Calculated properties

| Compound | System | Functional | Remark | Result |
|---|---|---|---|---|
| gallium zinc oxide (amorphous, 5 Ga per 1 Zn) | Ga atom (bonded to 4 O at 1.83 to 1.90 Å) (the lower in coupling of 2 such), quenched sample no. 3, free of defects | r2SCAN with semicore states | such values missed their lab check; a learned potential made the glass | nuclear quadrupole coupling constant C_Q of ⁷¹Ga 13.9 MHz |
| a-Ga<sub>2</sub>O<sub>3</sub> | Ga atom (neighbours O at 1.89, 1.94, 1.94 and 1.97 Å; H at 1.65 Å; nearest metal Ga at 2.79 Å; 1.65 Å from the defect) at interstitial H (charge -1; as H on metal; nearest metals Ga at 1.7 Å, Ga at 1.8 Å, Ga at 2.6 Å, Ga at 2.9 Å and Ga at 3.2 Å) | HSE06 on r2SCAN geometries | such values missed their lab check; a learned potential made the glass; usually not the lowest form at this charge | nuclear quadrupole coupling constant C_Q of ⁷¹Ga 16.3 MHz; EFG asymmetry parameter η 0.84 |
| gallium zinc oxide (amorphous, 2 Ga per 1 Zn) | Ga atom (bonded to 5 O; 3.04 Å from the defect) at interstitial H (charge -1; as a hydroxyl; nearest metals Ga at 2.4 Å, Zn at 2.7 Å, Ga at 2.8 Å, Ga at 3.0 Å and Ga at 3.0 Å) | LAK on r2SCAN geometries | such values missed their lab check; a learned potential made the glass; metals trap two of the electrons | nuclear quadrupole coupling constant C_Q of ⁷¹Ga -12.0 MHz |
| indium gallium oxide (amorphous, 1 In per 2 Ga) | Ga atom (bonded to 5 O; 3.14 Å from the defect) at an O vacancy holding two H (charge 0; as two H on metals; the missing O was bonded to 2 Ga; nearest metals Ga at 1.7 Å, Ga at 1.9 Å, Ga at 2.6 Å, In at 3.4 Å and In at 3.5 Å) | DFT (r2SCAN) | such values missed their lab check; a learned potential made the glass; includes a lasting rearrangement of the glass | nuclear quadrupole coupling constant C_Q of ⁷¹Ga -20.4 MHz; EFG asymmetry parameter η 0.56 |